{"compound": "La₃N₂S", "space_group": "P3̄m1, trigonal", "system": "(112̄0) face, 3.8 Å film", "method": "HSE06", "N(E) within ~0.2 eV of EF [states/eV per atom]": 0.514}
{"compound": "Au8AgZn6", "space_group": "R-3", "system": "(10-11) surface, 11.9 Å film", "method": "LDA", "N(E) within ~0.2 eV of EF [states/eV per atom]": 0.276}
{"compound": "CuAg₅Au₆", "space_group": "Immm, orthorhombic", "system": "(001) face, 12.1 Å film", "method": "r2SCAN", "remark": "doubtful", "N(E) within ~0.2 eV of EF [states/eV per atom]": 0.286}
{"compound": "SnIn₄Te₅", "space_group": "I4/mmm, tetragonal", "system": "(100) face, 6.6 Å film", "method": "HSE06", "N(E) within ~0.2 eV of EF [states/eV per atom]": 0.322}